{"compound": "CsCl-type ScCd", "method": "DFT-r2SCAN", "magnetic moment [μ_B/atom]": 0.00}
{"compound": "SrBi2O4", "space_group": "I4/mmm", "method": "DFT-HSE06", "magnetic moment [μ_B/atom]": 0.00}
{"compound": "LiBi3O4Cl2", "space_group": "Amm2", "method": "r2SCAN+rVV10", "magnetic moment [μ_B/atom]": 0.00}
{"compound": "Li17Sr6Si6", "space_group": "Fm-3m", "method": "DFT-r2SCAN", "remark": "the magnetic order is undecided", "magnetic moment [μ_B/atom]": 0.02}
{"compound": "CaGa2Ge2", "space_group": "P-3m1", "method": "DFT-r2SCAN", "magnetic moment [μ_B/atom]": 0.00}
{"compound": "Zr3CdN", "space_group": "Pm-3m", "method": "r2SCAN+rVV10", "magnetic moment [μ_B/atom]": 0.00}
{"compound": "SrTiSiO5", "space_group": "C2/c", "method": "DFT-r2SCAN", "magnetic moment [μ_B/atom]": 0.00}
{"compound": "NiPd2Te2", "space_group": "Ibam", "method": "DFT-r2SCAN", "magnetic moment [μ_B/atom]": 0.00}
{"compound": "Zn2VN3", "space_group": "Cmc21", "method": "r2SCAN+rVV10", "magnetic moment [μ_B/atom]": 0.00}
{"compound": "Li4Ti11B6O12", "space_group": "P321", "method": "DFT-r2SCAN", "remark": "the magnetic order is undecided", "magnetic moment [μ_B/atom]": 0.01}
{"compound": "RaAc2Te3S3", "space_group": "C2/m", "method": "r2SCAN+rVV10", "magnetic moment [μ_B/atom]": 0.00}
{"compound": "Cs2BrCl5", "space_group": "P21/c", "method": "DFT-HSE06", "magnetic moment [μ_B/atom]": 0.00}